First-principles data

[optB86b-vdW] tetragonal C2 Mo1 Ta1 [P4/mmm, No. 123]: volume = 10.7 Å³/atom